Computed values

PBEsol run on MnSi2 [#123] finished: formation energy from the elements = -0.43 eV/atom
LDA run on ZnCd2Mg2Se5 [#119] finished: formation energy from the elements = -0.82 eV/atom
r²SCAN+D3(BJ)+SOC run on RuNbN2 [#26] finished: formation energy from the elements = -0.43 eV/atom
PBEsol run on Al5P4As [I-4] finished: formation energy from the elements = -0.55 eV/atom
HSE06 run on NbTa2N3 [#38] (remark: doubtful: it includes the strain energy of another functional's geometry) finished: formation energy from the elements = -1.29 eV/atom
rMS-RPBEl run on AgCsC2 [#123] finished: formation energy from the elements = 0.28 eV/atom
PBEsol run on Ca2MgNP [P4/mmm] finished: formation energy from the elements = -1.01 eV/atom
OFR2 run on MoTa2V3C6 [#99] finished: formation energy from the elements = -0.50 eV/atom
MACE-MPA-0 (machine-learned potential) run on Tl2MnSnSe4 [I-42m] finished: formation energy from the elements = -0.43 eV/atom
PET-OMat-S+D3(BJ) (machine-learned potential) run on AgLa5S8 [#82] finished: formation energy from the elements = -2.12 eV/atom
r2SCAN run on PbCs2I4 [#12] finished: formation energy from the elements = -1.50 eV/atom
PET-OMat-S+D3(BJ) (machine-learned potential) run on GaInLi2S3Se [#1] finished: formation energy from the elements = -1.04 eV/atom
r²SCAN+rVV10 run on Au3C [#166] finished: formation energy from the elements = 0.91 eV/atom
HSE06 run on Zn2Ag4ScYSr2 [#21] finished: formation energy from the elements = -0.17 eV/atom
LDA run on Sc2CAs [P63/mmc] finished: formation energy from the elements = -0.91 eV/atom
WC run on BaSrW2O8 [I-4] finished: formation energy from the elements = -2.66 eV/atom